We ran HSE06 hybrid DFT on a two-dimensional structure of In3GaSe3S (remark: doubtful: it includes the strain energy of another functional's geometry) and found that its mixing enthalpy ΔH_mix with respect to In3GaSe4 and In3GaS4 in the same 2D structure is 0.168 meV per atom.